r²SCAN+D3(BJ)-ATM+SOC run on Hf2TaMoSi2 [No. 26], (010) facet, 16.5 Å slab finished: workfunction = 4.09 eV
r²SCAN+SOC run on Ta2WN3 [No. 143], neutral N vacancy, 36-atom supercell, referenced to the pure elements (remark: doubtful: it includes the strain energy of another functional's geometry) finished: E_form = 1.58 eV
CHGNet 0.3.0 (machine-learned potential) run on NiSbO4 [No. 109] finished: elastic modulus C44 = 33.34 GPa, highest zone-center phonon frequency of the computed cell = 635.2 cm-1, polycrystalline Poisson's ratio ν (Hill average) = 0.373, longitudinal acoustic velocity (polycrystalline average) = 5.085 km/s, S-wave velocity of the polycrystalline material = 2.290 km/s, Debye temperature from elastic constants = 344.6 K
r²SCAN run on Ca4Ga2N [No. 141] finished: incompressibility = 50 GPa
PBEsol run on Ge3SSeTe [No. 8], (010) facet, 4.0 Å slab finished: average nearest-neighbor distance = 2.532 Å, z_max − z_min of the slab's atomic positions = 2.294 Å, minimum atomic pair distance r_min = 2.412 Å
rVV10 run on MnSnSe4 [P-1] (remark: doubtful: it relaxed to a cell whose proportions differ from the given one's by over 8%) finished: net magnetic moment μ = 0.46 μ_B/atom
BEEF-vdW run on Ca2CdSb2 [Cmc21], (100) surface, 9.2 Å film finished: electron affinity = 3.63 eV
HSE06 run on Na3Ca3AlSb4 [No. 186], neutral H at an interstitial site, 44-atom supercell, referenced to the pure elements (remark: doubtful: it includes the strain energy of another functional's geometry) finished: E_form = 1.46 eV
SevenNet-0 (machine-learned potential) run on RbSr2TaO5 [No. 71], (010) facet, 9.4 Å slab finished: surface energy σ = 0.95 J m⁻²
PET-OMAD-S (machine-learned potential) run on Ag5Se2S [No. 44], (100) facet, 10.9 Å slab (remark: doubtful: the cells may differ in a second way, such as a distortion that only some of them made, so their differences needn't come from the stated change) finished: surface energy σ = 0.23 J m⁻²
r²SCAN run on K2AuAgO4 [No. 38], (010) facet, 4.3 Å slab finished: ionization potential (IP) = 3.86 eV
TASK run on Nb5WCN5 [No. 8], neutral N vacancy (site 2 of 5), 36-atom supercell finished: electronic DOS in a window of about ±0.4 eV centered on the Fermi energy = 0.209 states/eV per atom
EV93 run on NiCu2Al2 [No. 160] finished: electronic DOS in a window of about ±0.4 eV centered on the Fermi energy = 0.501 states/eV per atom
HSE06 run on Al2BP3 [No. 44], (100) facet, 9.0 Å slab finished: calculated electronic band gap = 1.54 eV
optPBE-vdW run on Hf3TiS2Se6 [No. 12], 2D sheet, 1-layer slab finished: ionization potential (IP) = 5.68 eV
LDA run on PdCoSb4 [No. 14] finished: electronic DOS in a window of about ±0.4 eV centered on the Fermi energy = 0.515 states/eV per atom
PBEsol run on L12 VCo3, Hf at the vanadium position, 1 of 8 replaced finished: substitution energy = 0.15 eV
r²SCAN+SOC run on HfZrAuAg [No. 99], (110) facet, 7.3 Å slab finished: workfunction = 4.27 eV
PET-OMat-S (machine-learned potential) run on PbTe2 [No. 205], (001) facet, 15.3 Å slab finished: surface energy σ = 0.13 J m⁻²
revTPSS run on AlSiP3 [No. 62], (001) facet, 12.1 Å slab (remark: doubtful: it includes the strain energy of another functional's geometry) finished: surface energy σ = 0.73 J m⁻²
optB88-vdW run on WAl4 [No. 8], In at the W position (11-fold site), 1 of 9 replaced finished: electronic DOS in a window of about ±0.4 eV centered on the Fermi energy = 0.264 states/eV per atom
PBEsol+D3(BJ) run on CaYSn2 [No. 123] finished: elastic modulus C33 = 112.3 GPa, elastic modulus C44 = 41.40 GPa, polycrystalline Poisson's ratio ν (Hill average) = 0.271
SevenNet-l3i5 (machine-learned potential) run on NiIr2Si2 [C2/m] finished: incompressibility = 201 GPa
HSE06 run on Sr4Mg3 [I4/mmm] finished: electronic DOS in a window of about ±0.2 eV centered on the Fermi energy = 0.766 states/eV per atom
PBEsol run on ScB4 [No. 127] finished: electronic DOS in a window of about ±0.4 eV centered on the Fermi energy = 0.129 states/eV per atom
LDA run on Au3Zn13 [No. 38], neutral N at an interstitial site, 32-atom supercell finished: electronic DOS in a window of about ±0.4 eV centered on the Fermi energy = 0.260 states/eV per atom
r²SCAN run on CsYSnCl6 [No. 149], (11-20) facet, 10.8 Å slab finished: ionization potential (IP) = 6.63 eV
HISS run on Sr3BeN2O [No. 123], (110) facet, 7.9 Å slab (remark: doubtful: it includes the strain energy of another functional's geometry) finished: surface energy σ = 0.61 J m⁻²
LDA run on Sr4Au4BiSb [P4/m] finished: calculated electronic band gap = 0.00 eV
r²SCAN+SOC run on Ti10Ge3Si3 [No. 38], neutral Si vacancy (site 2 of 2), 32-atom supercell finished: electronic DOS in a window of about ±0.4 eV centered on the Fermi energy = 0.773 states/eV per atom
HSE06 run on YWB4 [No. 55] (remark: doubtful: the k-points may have missed a band edge, or a crossing of bands) finished: calculated electronic band gap = 0.58 eV
PET-OMAD-S (machine-learned potential) run on Ba4BiSe2 [No. 141], Y at the Ba position, 1 of 16 replaced finished: substitution energy = 1.20 eV